DFT results

When brittle cleavage along a (111) sheet of Al solutes occupying Co lattice sites in CoSi2 in Fm-3m (fluorite (C1) structure, 2.05 Al atoms/nm², i.e. 1 per 4 primitive cells of the cleavage plane, no net charge in the cell, fracture between atomic planes separated by 1.53 Å, both surfaces terminated by Si, Al located on the relaxed fracture surface) is calculated with DFT-r2SCAN, the q_Bader(Al) is 1.66 e, the closest Al-Si contact is 2.411 Å and the height h_Al above the highest host surface atom is -0.07 Å.
When an oxygen divacancy in rhombohedral LaAlO3 in R-3c (charge 0, atom: Al with 4 O at 1.90 to 1.91 Å, 1.9 Å from the defect) is calculated with DFT-r2SCAN (remark: the vacancy's electrons may be shared out unevenly), the net Bader charge on Al in the ground state is 1.17 e and the Bader charge difference Δq of Al (defective minus pristine crystal) is -1.35 e.
When diffusion of interstitial Al in TaN in P-62m is calculated with DFT-r2SCAN, the net atomic charge of Al from Bader analysis, lowest-energy state is 2.19 e, the μ(Al) in the lowest-energy state is 0 μ_B, the defect-induced volume change upon relaxation, lowest-energy state is 15.7 Å3, the minimum Al-N distance in the ground state is 1.80 Å and the minimum Al-Ta distance in the ground state is 2.30 Å.
When a surface Al atom (bonded to 6 Al, and to N of the adsorbate; 0.5 Å above the adsorbate-free surface's top heavy atom) beside intact adsorbed SiH3(NMe2) on clean Al(111) (surface coverage 0.91 nm⁻²) is calculated with r2SCAN on r2SCAN+rVV10 geometries, the net Bader charge of the aluminum atom in the ground state is 0.50 e and the Q_Bader of Al (final state, incl. core-hole charge) is -0.65 e.
When a surface Al atom (bonded to 5 O; 3.0 Å below the adsorbate-free surface's top heavy atom) beside reacted InMe3 (split into C2H6In (on O) and CH3 (on Al)) on clean surface of Al2O3 in the amorphous phase (surface coverage 0.90 nm⁻²) is calculated with r2SCAN on r2SCAN+rVV10 geometries (remark: one small patch, and a learned potential made the glass; other products may be lower), the net Bader charge of the aluminum atom in the ground state is 2.50 e and the Q_Bader of Al (final state, incl. core-hole charge) is 2.92 e.
We ran r2SCAN on r2SCAN+rVV10 geometries on a surface Al atom (bonded to 3 N, and to C of the adsorbate; 0.2 Å above the adsorbate-free surface's top heavy atom) beside reacted hexafluorobutadiene (split into 3 × F (on Al) and C4F3 (on Al and N)) on bare AlN (10-10) substrate (surface coverage 1.08 nm⁻²) (remark: other products may be lower) and found that its net Bader charge of the aluminum atom in the ground state is 2.38 e and its Q_Bader of Al (final state, incl. core-hole charge) is 2.60 e.
We ran DFT-r2SCAN on Al on Ge's site next to Y on Ge's site in alpha-quartz GeO2 in P3121 (charge 0, atom: Al with 4 O at 1.70 to 1.87 Å, part of the defect) and found that its net Bader charge on Al in the ground state is 2.49 e.
We ran DFT-r2SCAN on Al substituting for Zr at the cation-centred (111) coherent twin boundary in ZrN in Fm-3m and found that its Bader charge on Al at the site closest to the fault plane is 2.35 e, its d_min(Al–X) at the site nearest the fault plane, X = any neighboring atom is 2.09 Å, its Bader charge on Al in the bulk-like region far from the fault is 2.51 e, its nearest-neighbor distance of Al far from the fault is 2.14 Å and its V_rel (far from the fault) is -6.0 Å3.